{"compound": "LiVTe₂", "space_group": "P6₃/mmc", "system": "+1% (0001) biaxial strain", "method": "B1WC", "calculated band gap [eV]": 0.9}
{"compound": "Ba₂MgV₂O₈", "space_group": "R3̄m", "method": "DFT-PBEsol", "remark": "doubtful", "hole mass (harmonic mean over directions) [m_e]": 1.742}
{"compound": "RaTe₂", "space_group": "C2/c", "method": "LAK", "remark": "doubtful: it includes the strain energy of another functional's geometry", "formation energy [eV/atom]": -1.3}
{"compound": "Nb3Zn2", "space_group": "I4/mmm", "method": "DFT-PBEsol", "bulk modulus [GPa]": 141}
{"compound": "ZrNi2As2", "space_group": "P-3m1", "method": "DFT-r2SCAN", "formation energy [eV/atom]": -0.7}
{"compound": "D022 NbAl₃", "system": "-0.5% strain applied along the [100] axis", "method": "DFT-PBEsol", "volume [Å³/atom]": 16}
{"compound": "Nb₃TiC₄", "space_group": "Cmmm", "method": "optB86b-vdW", "calculated band gap [eV]": 0.0}
{"compound": "CsRb₃K₂As₂", "space_group": "P3m1", "system": "+1% strain applied along the [0001] axis", "method": "DFT-PBEsol", "lowest optical phonon at the zone centre (negative if imaginary) [cm⁻¹]": 38.04}
{"compound": "Pb₃MgS₂Se₂", "space_group": "R3̄m", "method": "DFT-r2SCAN", "lowest optical phonon at the zone centre (negative if imaginary) [cm⁻¹]": 37.49}
{"compound": "Ga₅Al₃N₇P", "space_group": "P3m1", "method": "MACE-MPA-0 (machine-learned potential)", "volume [Å³/atom]": 12}
{"compound": "MgCd₂STe₂", "space_group": "Cm", "method": "DFT-PBEsol", "elastic Debye temperature [K]": 183.3}
{"compound": "PbHgZn₂S₄", "space_group": "R3m", "method": "DFT-PBEsol", "volume [Å³/atom]": 24}